Within WC, Fe2O3 in R-3c (-1.5% biaxial strain in the (0001) plane) is found to have a density of states within about 0.2 eV of the Fermi level of 0.767 states/eV per atom, a spin polarisation near the Fermi level of -99.43 % and a largest spin moment on one atom of 0.895 μB. As measured, unstrained Fe2O3 (α, corundum, R-3c) has an ordered moment of 5 μB (for Fe). Within LDA, GaGe₂SbTe₅ in P3m1, #156 is found to have a density of states within about 0.2 eV of the Fermi level of 0.308 states/eV per atom. B2 TiRu in Pm-3m (at 3 GPa) was studied in LDA, where its density of states within about 0.2 eV of the Fermi level equals 0.274 states/eV per atom, its mean Fermi velocity equals 6.968 10⁵ m/s, its Drude plasma energy (mean over directions) equals 5.280 eV and its resistivity times mean free path, ρλ (mean over directions) equals 13.29 10⁻¹⁶ Ω m². Within PBE, fluorite-type CoSi2 in Fm-3m is found to have a density of states within about 0.2 eV of the Fermi level of 0.351 states/eV per atom and a mean Fermi velocity of 7.341 10⁵ m/s. NbP₂Ta in P6̄m2, #187 was studied in TPSS, where its density of states within about 0.2 eV of the Fermi level equals 0.156 states/eV per atom and its mean Fermi velocity equals 3.968 10⁵ m/s. Within PBEsol, GaNZn₃ in Pm3̄m, #221 is found to have a density of states within about 0.2 eV of the Fermi level of 0.483 states/eV per atom. Within PBE, cubic BaFeO₃ ((001) in-plane biaxial strain of -0.5%) is found to have a density of states within about 0.2 eV of the Fermi level of 0.228 states/eV per atom, a spin polarisation near the Fermi level of -23.59 %, a largest spin moment on one atom of 2.838 μB, an energy relative to the unstrained cell of 0.547 meV/atom and a mean in-plane stress, positive in tension of -1.527 GPa. Within PBEsol, T-lanthanum copper oxide in I4/mmm, #139 ((110)-plane biaxial strain: +3.6%, cell clamped out of plane) is found to have a density of states within about 0.2 eV of the Fermi level of 0.153 states/eV per atom, an energy relative to the unstrained cell of 34.19 meV/atom and a mean in-plane stress, positive in tension of 10.90 GPa. C₅Hf₂Nb₂V in R3m, #160 was studied in PBEsol, where its density of states within about 0.2 eV of the Fermi level equals 0.344 states/eV per atom. Within PBE, Co2N3 in P-3m1 is found to have a density of states within about 0.2 eV of the Fermi level of 0.824 states/eV per atom, a spin polarisation near the Fermi level of 22.74 % and a largest spin moment on one atom of 0.355 μB. Within PBE, GaInTe₃ in C2/m, #12 (remark: doubtful) is found to have a density of states within about 0.2 eV of the Fermi level of 0.258 states/eV per atom. Within PBE, CN₂RuTa₂ in Cm, #8 is found to have a density of states within about 0.2 eV of the Fermi level of 0.299 states/eV per atom.